{"formula": "ScPdNi2", "sg": "P4/mmm", "case": "Au substituting for Pd, 1 in 8", "xc": "PBEsol", "remark": "doubtful", "total spin magnetic moment of the cell [μB]": 3.017}
{"formula": "strontium carbonate", "sg": "Ama2", "case": "boron-on-carbon substitution, 1 out of 6", "xc": "PBEsol", "total spin magnetic moment of the cell [μB]": 1, "maximum site-projected spin moment [μB]": 0.216}